crystal	symmetry	case	method	strain energy Es [meV per atom]	mean in-plane stress (negative in compression) [GPa]
monoclinic GePtSiV	Pm	-3% biaxial strain parallel to (001)	PET-OMat-S (machine-learned potential)	18.37	-6.606
C15 HfV2	-	-2% biaxial strain parallel to (001)	SevenNet-0 (machine-learned potential)	3.187	-1.599